First-principles data

According to r2SCAN, Y in contact with InAs(001) has an interfacial energy σ of -3.17 J/m2.
At the r²SCAN+rVV10 with HSE06 band edges level, TaO2(100) [P4_2/mnm] on a BAs(110) [F-43m] substrate (remark: this method failed a lab check: a barrier's change between two metals on one substrate) shows a φ_Bn of 1.11 eV and a φ_Bp of 0.649 eV.
At the r²SCAN+rVV10 level, Mg2SiO4(100) [Pnma] on AlN(10-10) [P6_3mc] shows a work per unit area to separate the interface into two free surfaces of 2.43 J/m2, a shortest distance across the interface of 1.88 Å and an interface dipole of -1.15 eV.
At the r²SCAN+rVV10 level, Sr2GeSe4(010) [Ama2] on GeO2(100) [P4_2/mnm] shows a work per unit area to separate the interface into two free surfaces of 0.426 J/m2, a shortest distance across the interface of 2.49 Å and an interface dipole of -1.46 eV.
According to r²SCAN+rVV10, GeTe(11-20) [R3m] on CdSnAs2(110) [I-42d] has a work per unit area to separate the interface into two free surfaces of 0.837 J/m2, a shortest distance across the interface of 2.59 Å and an interface dipole of 0.183 eV.
At the r2SCAN level, DyCu2Al5 (Immm) (remark: the crystal is unstable) shows an energy released on reaction with solid magnesium of 0.40 eV per Mg atom.
At the r²SCAN+rVV10 level, In4Bi3Sb (P-43m) shows a bulk modulus of 40 GPa.
At the r²SCAN+rVV10 level, PrCd(100) [Pm-3m] on Au(100) [Fm-3m] shows a work per unit area to separate the interface into two free surfaces of 3.10 J/m2, a shortest distance across the interface of 2.82 Å and a junction contact potential of -2.32 eV.
At the r²SCAN+rVV10 level, Nb2Se3(10-1) [P2_1/m] on HfO2(001) [Pbca] shows a shortest distance across the interface of 2.60 Å and an interface dipole of -0.154 eV.
At the r²SCAN+rVV10 level, Fm-3m NbN(100) on P63/mmc Mg(10-10) shows a work per unit area to separate the interface into two free surfaces of 1.48 J/m2, a shortest distance across the interface of 2.08 Å and a junction contact potential of -0.365 eV.
According to r²SCAN+rVV10, BeSiN2(010) [Pna2_1] on CaO(100) [Fm-3m] has a work per unit area to separate the interface into two free surfaces of 2.45 J/m2, a shortest distance across the interface of 1.76 Å and an interface dipole of 3.86 eV.
At the r²SCAN+rVV10 level, Ni3Se2(10-11) [R32] on TiPtSn(110) [F-43m] shows a shortest distance across the interface of 2.34 Å and an interface dipole of 0.224 eV.
At the r²SCAN+rVV10 level, MgF2(110) [P4_2/mnm] on RuSb2(010) [Pnnm] shows a work per unit area to separate the interface into two free surfaces of 0.210 J/m2, a shortest distance across the interface of 2.42 Å and an interface dipole of -0.180 eV.
According to r²SCAN+rVV10, P63/mmc Mg(0001) on P63mc AlN(0001)A (remark: this method failed a lab check: work of separation) has a work per unit area to separate the interface into two free surfaces of 2.38 J/m2.
According to r²SCAN+rVV10, Fm-3m YB12(100) on P21/m Ir4Si5(001) has a work per unit area to separate the interface into two free surfaces of 2.79 J/m2, a shortest distance across the interface of 1.93 Å and a junction contact potential of 0.852 eV.
According to r2SCAN, a film of MoTi on Al2O3 (remark: a learned potential made the glass; this method failed a lab check: effective work function on HfO₂) has an effective metal work function of 3.81 eV.